reaction AlH3(N(CH3)3)* → AlH3* + N(CH3)3* on Al-terminated θ-CuAl2(001) precovered with 0.5 iPr-amd per nm², 1.83 nm² cell, iPr-amd: N,N'-diisopropylacetamidinate
functional: RPBE//rev-vdW-DF2
remark: only an estimate, as no saddle converged
transition-state energy relative to the adsorbed reactant: 0.78 eV
TS energy vs. gas-phase reactant: -0.08 eV